First-principles data

Compound	Space group	Method	Formation energy per atom [eV/atom]
Sr2U(SeH)Se4	Cmc21	r2SCAN+rVV10	-1.56